DFT results

Within optB88-vdW//rev-vdW-DF2, the reaction Cu(CF3C(O)CC(CF3)O)(hfac)* → Cu(hfac)* + CF3C(O)CC(CF3)O* on Cu(111) (hfac: hexafluoroacetylacetonate) (remark: the same calculation in rev-vdW-DF2 missed its lab check; the saddle has no imaginary mode on a rigid slab; the top lies below the separated reactants or products) is found to have a reaction barrier measured from the adsorbed reactant of 0.13 eV.